First-principles data

Formula	System	Functional	Remark	Result
HCHO(ads) → HCO(ads) + H(ads) on Mo(110) at a CH$_{2}$CHCHCH$_{2}$ precoverage of 1.8 nm⁻²	in-plane cell area 1.12 nm²	r²SCAN+rVV10//rev-vdW-DF2	the same calculation in rev-vdW-DF2 missed its lab check on clean surfaces' barriers; the layer has a lower arrangement that the search missed; any barrier to entering the layer is left out	energy of the activated complex relative to the reactant in the gas phase -2.30 eV
Ir(CH$_{2}$CHCH$_{2}$)$_{3}$(ads) → Ir(CH$_{2}$CHCH$_{2}$)$_{2}$(CH$_{2}$CHCH)(ads) + H(ads) on Ir(111) at a CH$_{2}$CHCH$_{2}$ precoverage of 1.9 nm⁻²	in-plane cell area 1.61 nm²	r²SCAN+rVV10//rev-vdW-DF2	the same calculation in rev-vdW-DF2 missed its lab check on clean surfaces' barriers; any barrier to entering the layer is left out	energy of the activated complex relative to the reactant in the gas phase -0.63 eV
reaction Si2H6* → 2 SiH3* on Ru/Si-terminated CsCl-type RuSi(110) precovered with 7.2 Cl per nm²	in-plane cell area 0.97 nm²	rev-vdW-DF2	this method missed its lab check on clean surfaces' barriers; the surface itself rearranges; the layer rearranges into a higher form than its reference, and a lower one may exist; any barrier to entering the layer is left out	energy of the activated complex relative to the reactant in the gas phase -1.11 eV
Si$_{2}$H$_{6}$* → 2 SiH$_{3}$* on Cl-precovered Rh(211) (5.6 Cl/nm²)	in-plane cell area 1.07 nm²	rev-vdW-DF2	this method missed its lab check on clean surfaces' barriers; the path may rise further; any barrier to entering the layer is left out; only an estimate, as no saddle converged; the top lies below the separated reactants or products	energy of the activated complex relative to the reactant in the gas phase -0.36 eV
reaction HCl* → Cl* + H* on Si-terminated CoSi$_{2}$(111) precovered with 9.9 Cl per nm²	in-plane cell area 1.12 nm²	r²SCAN+rVV10//rev-vdW-DF2	the same calculation in rev-vdW-DF2 missed its lab check on clean surfaces' barriers; the layer has a lower arrangement that the search missed; the surface itself rearranges; counts from the reactant's rearranged layer; may include a further rebuilding of the surface	energy of the activated complex relative to the reactant in the gas phase 0.92 eV; transition-state destabilization relative to the clean surface, both energies referenced to the gas (positive = less stable) 0.93 eV
reaction HCl* → Cl* + H* on Ni-terminated δ-Ni2Si(100) (axes b < a < c) precovered with 2.9 PF3 per nm²	in-plane cell area 1.05 nm²	rev-vdW-DF2	this method missed its lab check on clean surfaces' barriers; any barrier to entering the layer is left out	energy of the activated complex relative to the reactant in the gas phase -0.43 eV
dissociation of adsorbed SiH$_{2}$I$_{2}$ into adsorbed SiH$_{2}$I and I on Br-covered, Si-terminated tetragonal MoSi$_{2}$(112) (6.5 Br nm⁻²)	in-plane cell area 1.24 nm²	r²SCAN+rVV10//rev-vdW-DF2	the same calculation in rev-vdW-DF2 missed its lab check on clean surfaces' barriers; the layer has a lower arrangement that the search missed; the barrier may be too high, as the path starts above the reactants' lowest state; the surface itself rearranges; the layer rearranges into a higher form than its reference, and a lower one may exist	energy of the activated complex relative to the reactant in the gas phase 1.91 eV
reaction AlH3(N(CH3)3)* → AlH2(N(CH3)3)* + H* on Al/Rh-terminated RhAl(110) precovered with 11.9 F per nm²	in-plane cell area 1.01 nm²	optB88-vdW//rev-vdW-DF2	the same calculation in rev-vdW-DF2 missed its lab check on clean surfaces' barriers; the layer has a lower arrangement that the search missed; the saddle has no imaginary mode on a rigid slab; the surface itself rearranges; counts from the reactant's rearranged layer; may include a further rebuilding of the surface; any barrier to entering the layer is left out; the saddle is mainly another motion than the bond's breaking	energy of the activated complex relative to the reactant in the gas phase -3.93 eV
the reaction SiH4* → SiH3* + H* on Ni/Si-terminated NiSi(111) precovered with 1.9 (Cp) per nm²	1.54 nm² cell	r²SCAN+rVV10//rev-vdW-DF2	the same calculation in rev-vdW-DF2 missed its lab check on clean surfaces' barriers; the surface itself rearranges; any barrier to entering the layer is left out; the top lies below the separated reactants or products	energy of the activated complex relative to the reactant in the gas phase -0.48 eV
reaction SiH3N(CH3)2* → N(CH3)2* + SiH3* on Si-terminated PtSi(011) (axes b < a < c) precovered with 5.1 F per nm²	in-plane cell area 1.58 nm²	optB88-vdW//rev-vdW-DF2	the same calculation in rev-vdW-DF2 missed its lab check on clean surfaces' barriers; the surface itself rearranges; the layer rearranges into a higher form than its reference, and a lower one may exist; any barrier to entering the layer is left out	energy of the activated complex relative to the reactant in the gas phase 0.06 eV
reaction Ru(C2H5)Cp(CO)2* → Ru(cyclo[CCHCHCHCH])(C2H5)(CO)2* + H* on Ru(10-15) precovered with 8.9 O per nm²	in-plane cell area 1.69 nm²	optB88-vdW//rev-vdW-DF2	the same calculation in rev-vdW-DF2 missed its lab check on clean surfaces' barriers; the layer has a lower arrangement that the search missed; the layer rearranges into a higher form than its reference, and a lower one may exist; the search may have missed a lower arrangement of the layer	energy of the activated complex relative to the reactant in the gas phase -1.21 eV
the reaction SiCl3F* → SiCl2F* + Cl* on Si-terminated ZrSi2(021) (axes c < a < b)	-	RPBE//rev-vdW-DF2	DFT didn't follow the whole path	energy of the activated complex relative to the reactant in the gas phase 0.84 eV
Cl–H bond cleavage in HCl* on Si-terminated tetragonal WSi$_{2}$(112) precovered to 8.0 Cl per nm²	in-plane cell area 1.24 nm²	optB88-vdW//rev-vdW-DF2	the same calculation in rev-vdW-DF2 missed its lab check on clean surfaces' barriers; the layer has a lower arrangement that the search missed; the surface itself rearranges; counts from the reactant's rearranged layer; may include a further rebuilding of the surface	energy of the activated complex relative to the reactant in the gas phase 0.33 eV; transition-state destabilization relative to the clean surface, both energies referenced to the gas (positive = less stable) 0.38 eV
surface reaction SiH$_{2}$I$_{2}$* → SiHI$_{2}$* + H* on the silicon-terminated (111) face of C54-phase TiSi$_{2}$ at an initial CH$_{3}$CH(CH$_{3}$)O coverage of 4.4 per nm²	in-plane cell area 1.36 nm²	rev-vdW-DF2	this method missed its lab check on clean surfaces' barriers; the layer has a lower arrangement that the search missed; the surface itself rearranges; counts from the reactant's rearranged layer; the top may be too high, as its layer is in a higher form than the reactant's; the search may have missed a lower arrangement of the layer	energy of the activated complex relative to the reactant in the gas phase 1.83 eV
the reaction SiH4* → SiH3* + H* on Si-terminated NbSi2(10-12) precovered with 5.2 I per nm²	1.53 nm² cell	rev-vdW-DF2	this method missed its lab check on clean surfaces' barriers; the surface itself rearranges; the layer rearranges into a higher form than its reference, and a lower one may exist	energy of the activated complex relative to the reactant in the gas phase -0.17 eV; transition-state destabilization relative to the clean surface, both energies referenced to the gas (positive = less stable) 0.66 eV
the reaction Al(CH3)2Cl* → Al(CH3)2* + Cl* on Al-terminated Al3Ta(110) precovered with 7.2 Br per nm²	1.4 nm² cell	RPBE//rev-vdW-DF2	the layer has a lower arrangement that the search missed; the surface itself rearranges; counts from the reactant's rearranged layer; may include a further rebuilding of the surface; any barrier to entering the layer is left out	energy of the activated complex relative to the reactant in the gas phase 0.90 eV